First-principles data

When BiCd3GaO6 (R3m) is calculated with r2SCAN shifted to the HSE06 gap, the refractive index at 589 nm (across c) is 2.32 and the refractive index at 589 nm (along c) is 2.26. When RbMnCrF6 (P312) is calculated with r2SCAN+U, the volume is 17 Å³ per atom. When CaAu11Ga (C2/m) is calculated with r²SCAN, the calculated band gap with spin-orbit coupling is 0.00 eV. When Ni9Zn2Ga (P4/mmm) is calculated with r²SCAN, the volume is 11 Å³ per atom. When Y2Mn3Ge4 (Cmce) is calculated with r²SCAN, the volume is 18 Å³ per atom. We ran r²SCAN on Y6CoZn (I4/mmm) and found that its formation energy is -0.1 eV per atom. We ran r²SCAN on Mg2ZrZn (P4mm) and found that its interband ε2 (3 eV) is 19 and its interband ε2 (5 eV) is 3.4. We ran r²SCAN on CaMn4In8 (I4/mmm) and found that its magnetic moment is 1.1 μB per atom.